Simulation summary

crystal  symmetry  system  theory  remark  result
GaAl2PAs2  Pm, #6  P_{i}^{0} defect, supercell of 24 atoms  vdW-DF  doubtful: the moment doesn't fit the electron count, so bands are partly filled on this k-mesh  net spin magnetisation per cell 0.736 Bohr magnetons; maximum local spin moment 0.202 Bohr magnetons
Al3AsP2  P3m1, #156  Te_{P} defect (site 1 of 2), on 1 of 18 sublattice sites  PBEsol+D3  doubtful  net spin magnetisation per cell 0.037 Bohr magnetons; maximum local spin moment 0.001 Bohr magnetons
orthorhombic perovskite BaZrS3  -  V_{S}^{0} defect (next to 1 Zr), supercell of 40 atoms  vdW-DF-C09  doubtful: the moment doesn't fit the electron count, so bands are partly filled on this k-mesh  net spin magnetisation per cell 0.684 Bohr magnetons; maximum local spin moment 0.253 Bohr magnetons
FeMg3S8  R-3, #148  N_{S} defect (next to 1 S), 12.5% N doping  r2SCAN  doubtful: the moment doesn't fit the electron count, so bands are partly filled on this k-mesh  net spin magnetisation per cell 2.091 Bohr magnetons; maximum local spin moment 1.729 Bohr magnetons
ordered In0.5Ga0.5S  Pmn2_1, #31  V_{In}^{0} defect, supercell of 32 atoms  r2SCAN  doubtful: the moment doesn't fit the electron count, so bands are partly filled on this k-mesh  net spin magnetisation per cell 0.855 Bohr magnetons; maximum local spin moment 0.238 Bohr magnetons
MgZnSn2O6  R3, #146  V_{Sn}^{0} defect (site 2 of 2), supercell of 40 atoms  PBE  -  net spin magnetisation per cell 4 Bohr magnetons; maximum local spin moment 0.490 Bohr magnetons
ordered AlP0.5As0.5  P-4m2, #115  V_{P}^{0} defect (site 1 of 2), supercell of 24 atoms  PBE+D3  doubtful  net spin magnetisation per cell 0.334 Bohr magnetons; maximum local spin moment 0.029 Bohr magnetons
Sc2Y2AlN5  R3m  neutral Y vacancy (site 1 of 2), 30-atom cell  PBE  doubtful: the moment doesn't fit the electron count, so bands are partly filled on this k-mesh  net spin magnetisation per cell 1.659 Bohr magnetons; maximum local spin moment 0.173 Bohr magnetons
ScGe2SbTe5  P3m1, #156  Al_{Ge} defect (site 2 of 2), on 1 of 8 sublattice sites  LDA  doubtful: the moment doesn't fit the electron count, so bands are partly filled on this k-mesh  net spin magnetisation per cell 0.543 Bohr magnetons; maximum local spin moment 0.135 Bohr magnetons
MoF3  R-3c  W substituting for Mo, 1 in 8  rev-vdW-DF2  -  net spin magnetisation per cell 0.000 Bohr magnetons; maximum local spin moment 2.424 Bohr magnetons
Mo2S2SeTe  P3m1, #156  V_{Se}^{0} defect (site 2 of 2), supercell of 36 atoms  LDA  -  net spin magnetisation per cell 0.005 Bohr magnetons; maximum local spin moment 0.002 Bohr magnetons
cubic perovskite CsCaF3  Pm-3m  neutral Ca vacancy, 35-atom cell  PBEsol  -  net spin magnetisation per cell 2 Bohr magnetons; maximum local spin moment 0.206 Bohr magnetons
rhombohedral alite (Ca3SiO5)  -  N_{O} defect (site 6 of 9), on 1 of 15 sublattice sites  LDA  -  net spin magnetisation per cell 1 Bohr magnetons; maximum local spin moment 0.441 Bohr magnetons
cubic Ca2Ge  -  Ca_{i}^{0} defect, supercell of 48 atoms  HSE06  -  net spin magnetisation per cell 2 Bohr magnetons; maximum local spin moment 0.039 Bohr magnetons
GeBiSb3Te7  P3m1, #156  V_{Sb}^{0} defect (site 2 of 3), supercell of 36 atoms  LDA  doubtful  net spin magnetisation per cell 0.000 Bohr magnetons; maximum local spin moment 0.000 Bohr magnetons
ordered Ge1.5Si1.5N4  C2, #5  V_{Ge}^{0} defect (site 2 of 2), supercell of 28 atoms  PBE+D3  -  net spin magnetisation per cell 4 Bohr magnetons; maximum local spin moment 0.589 Bohr magnetons
ordered Sn0.2Si0.8C  P3m1, #156  V_{Si}^{0} defect (site 2 of 4), supercell of 30 atoms  PBE  doubtful: the moment doesn't fit the electron count, so bands are partly filled on this k-mesh  net spin magnetisation per cell 1.659 Bohr magnetons; maximum local spin moment 0.280 Bohr magnetons
ordered WS1.5Se0.5  P-3m1, #164  Sb_{Se} defect, on 1 of 6 sublattice sites  LDA  doubtful  net spin magnetisation per cell 0.015 Bohr magnetons; maximum local spin moment 0.004 Bohr magnetons
hexagonal InN  -  C_{N} defect, on 1 of 18 sublattice sites  PBE+D4  doubtful  net spin magnetisation per cell 0.000 Bohr magnetons; maximum local spin moment 0.000 Bohr magnetons
ordered Mg0.75Cd0.25F2  P2/m, #10  V_{Mg}^{0} defect (site 2 of 2), supercell of 24 atoms  PBE+D3(BJ)  -  net spin magnetisation per cell 2 Bohr magnetons; maximum local spin moment 0.354 Bohr magnetons
perovskite-type RbNbO3  Amm2, #38  V_{Rb}^{0} defect, supercell of 30 atoms  PBE  doubtful  net spin magnetisation per cell 0.136 Bohr magnetons; maximum local spin moment 0.017 Bohr magnetons
C40 MoSi2  -  substitutional vanadium impurity at the Mo site, 16.7% V doping  HSEsol  doubtful  net spin magnetisation per cell 0.979 Bohr magnetons
H2FeO2  -  Mn_{Fe} defect in a sheet, on 1 of 7 sublattice sites  r2SCAN  -  net spin magnetisation per cell 29 Bohr magnetons; maximum local spin moment 4.555 Bohr magnetons
InGaAl2O6  R3, #146  Sn_{In} defect, on 1 of 4 sublattice sites  r2SCAN  -  net spin magnetisation per cell 0.926 Bohr magnetons; maximum local spin moment 0.306 Bohr magnetons
Al12As9SbP2  Pm, #6  V_{Al}^{0} defect (site 6 of 9), supercell of 24 atoms  PBEsol  doubtful  net spin magnetisation per cell 0.000 Bohr magnetons; maximum local spin moment 0.000 Bohr magnetons
SnGeSi2O8  Pm, #6  Bi_{Sn} defect, on 1 of 4 sublattice sites  PBE+D3(BJ)  doubtful: the moment doesn't fit the electron count, so bands are partly filled on this k-mesh  net spin magnetisation per cell 0.889 Bohr magnetons; maximum local spin moment 0.168 Bohr magnetons
CdZn5O6  R3, #146  V_{Zn}^{0} defect (site 3 of 3), supercell of 24 atoms  PBE+D3  doubtful: the moment doesn't fit the electron count, so bands are partly filled on this k-mesh  net spin magnetisation per cell 1.518 Bohr magnetons; maximum local spin moment 0.308 Bohr magnetons
ZnCl2  I-42d, #122  Ag_{Zn} defect, on 1 of 10 sublattice sites  PBEsol  -  net spin magnetisation per cell 1 Bohr magnetons; maximum local spin moment 0.344 Bohr magnetons
ordered Ga0.625Al0.375N  P3m1, #156  Hg_{Ga} defect (site 2 of 5), on 1 of 15 sublattice sites  PBEsol  doubtful  net spin magnetisation per cell 0.002 Bohr magnetons; maximum local spin moment 0.000 Bohr magnetons
Al4TeSeS2  P3m1, #156  V_{Al}^{0} defect (site 1 of 4), supercell of 32 atoms  PBE+D3(BJ)  doubtful: the moment doesn't fit the electron count, so bands are partly filled on this k-mesh  net spin magnetisation per cell 0.563 Bohr magnetons; maximum local spin moment 0.040 Bohr magnetons
ordered Sc0.6Al0.4N  R-3m, #166  V_{Al}^{0} defect, supercell of 40 atoms  AM05  doubtful: the moment doesn't fit the electron count, so bands are partly filled on this k-mesh  net spin magnetisation per cell 1.325 Bohr magnetons; maximum local spin moment 0.207 Bohr magnetons
Ta2O5  Cmmm, #65  N_{O} defect (site 3 of 3), 10% N-doped, under +0.8% (001) epitaxial strain  PBE  -  net spin magnetisation per cell 1 Bohr magnetons; maximum local spin moment 0.463 Bohr magnetons